Calculated properties

* Ga2O3 with an amorphous structure, Ga atom (with a share of the trapped electrons; neighbours O at 1.88, 1.94 and 1.94 Å; nearest metal Ga at 2.41 Å; 3.41 Å from the defect) at interstitial H (charge -1; as a hydroxyl; nearest metals Ga at 2.4 Å, Ga at 2.5 Å, Ga at 2.7 Å, Ga at 3.3 Å and Ga at 3.3 Å): HSE06 ΔSCF on r2SCAN geometries (remark: not checked against measurements; a learned potential made the glass; metals trap two of the electrons; includes a lasting rearrangement of the glass; without the cell's charged background, about 0.2 eV higher per unit of positive charge) core-electron binding energy shift ΔCEBE of Ga 2p from the Ga mean in the defect-free film -0.78 eV